When the neutral gallium vacancy (V_Ga) in Ga1 Ni1 Y1 in Pnma, #62 (pure-element reservoirs, 24-atom supercell) is calculated with HSE06 (remark: doubtful: it includes the strain energy of another functional's geometry), the formation energy is 2.27 eV.
When a neutral Zr vacancy (next to 4 Ge and 2 Si) in Zr3GeSi in C2/m (30-atom cell, from the pure elements) is calculated with SOGGA11 (remark: doubtful: it includes the strain energy of another functional's geometry), the formation energy is 3.39 eV.